Compound  Symmetry  System  Theory  Remark  Result
Hf3P  Cmcm  neutral P vacancy, 24-atom cell, Hf-rich  hybrid DFT (HSE06)  doubtful: it includes the strain energy of another functional's geometry  ΔEf 1.4 eV
MnCrTi2O8  Cm  -  DFT (PBEsol)  -  volume per atom 11 Å^3/atom
Bi2SnAu2  P-1  Cd replacing Au (7-fold site), sublattice concentration 1/12  DFT (PBEsol)  -  energy of substitution 0.4 eV
SnZr4S8  R-3m  Bi replacing Zr (site 1 of 2), sublattice concentration 1/8  DFT (r2SCAN)  -  a-axis length 7.418 angstrom; length of lattice vector c 20.46 angstrom; mean distance between the dopant and its 6 nearest neighbours 2.734 angstrom; relative change in mean atomic volume 3.352 %
GaY8Te4S3  R-3m  Se replacing Te (site 1 of 2), sublattice concentration 1/8  r²SCAN+SOC  -  D(E) averaged from about 0.4 eV below to about 0.4 eV above EF 0.359 states/eV per atom
ordered GaTe0.25S0.75  Cm  two-dimensional crystal, 1-layer slab  r²SCAN+D3(BJ)  -  calculated minimum direct energy gap 1.911 eV
(10-11)-oriented In4Sr2Ba3 surface  P-3m1  thickness t = 18.4 Å  WC  doubtful: it includes the strain energy of another functional's geometry  E_surf 0.8 J/m²
Hf2TaC2N  P3m1  (11-20) surface, 8.0 Å film  r²SCAN+SOC  -  D(E) averaged from about 0.2 eV below to about 0.2 eV above EF 0.362 states/eV per atom
Pd3Fe  I4/mmm  Mo replacing Fe, sublattice concentration 1/8  DFT (r2SCAN)  -  energy of substitution 0.6 eV
AlCuPtMn  -  (110)-oriented slab, ≈11-Å-thick layer  BEEF-vdW  -  total magnetic moment per atom 1.0 μB/atom
(100)-oriented rutile-type IrO2 surface  -  thickness t = 6.7 Å  DFT (LDA)  doubtful: the cells may differ in a second way, such as a distortion that only some of them made, so their differences needn't come from the stated change  D(E) averaged from about 0.2 eV below to about 0.2 eV above EF 0.788 states/eV per atom
chalcopyrite MgSiP2  I-42d  Ir replacing Si, sublattice concentration 1/10  PET-OMat-S (machine-learned potential)  -  energy of substitution 1.6 eV
Cs2RbMnO4  Imm2  -  hybrid DFT (HSE06)  -  a-axis length 6.403 angstrom; b 8.589 angstrom; length of lattice vector c 6.757 angstrom; mass per unit volume 4.202 g/cm3; average nearest-neighbour interatomic distance 2.110 angstrom; smallest interatomic separation 1.681 angstrom
Zn3CdCsAs3  Pmm2  Ga replacing Zn (site 2 of 3), sublattice concentration 1/12  DFT (LDA)  doubtful: it includes the strain energy of another functional's geometry  energy of substitution 0.2 eV
MnCoZn2  P4mm  -  DFT (PBEsol)  doubtful: it relaxed to a cell whose proportions differ from the given one's by over 8%  D(E) averaged from about 0.4 eV below to about 0.4 eV above EF 0.575 states/eV per atom; maximum local spin moment 1.950 Bohr magnetons
Os7Sc4Ge6  Im-3m  Mg replacing Sc, sublattice concentration 1/8  SOGGA  -  D(E) averaged from about 0.4 eV below to about 0.4 eV above EF 0.737 states/eV per atom
BeSr3N2O  P4/mmm  -  DFT (r2SCAN)  -  a-axis length 3.771 angstrom; length of lattice vector c 8.461 angstrom
(001)-oriented CuAg2Co2 surface  C2/m  thickness t = 11.0 Å  DFT (r2SCAN)  -  total magnetic moment per atom 0.7 μB/atom
Bi2FeF8  C2/m  -  PBEsol+DMFT  -  calculated electronic band gap 3.2 eV
InAu5Sb2  P21/m  -  WC  doubtful: it includes the strain energy of another functional's geometry  E_f 0.1 eV atom⁻¹
AlCo2Si2  P-3m1  Pt replacing Co, sublattice concentration 1/12  DFT (r2SCAN)  -  a-axis length 3.918 angstrom; length of lattice vector c 4.629 angstrom; mean distance between the dopant and its 11 nearest neighbours 2.564 angstrom; relative change in mean atomic volume 2.295 %
GaNb2C MAX phase  P6_3/mmc  Au replacing Nb, sublattice concentration 1/16  optB88-vdW  doubtful: it includes the strain energy of another functional's geometry  energy of substitution 3.2 eV
AlPdLu  P-62m  -  BEEF-vdW  -  calculated electronic band gap 0.0 eV
Sn4MgSe5  C2/m  I replacing Se (site 2 of 3), sublattice concentration 1/15  r²SCAN-L  -  D(E) averaged from about 0.4 eV below to about 0.4 eV above EF 0.154 states/eV per atom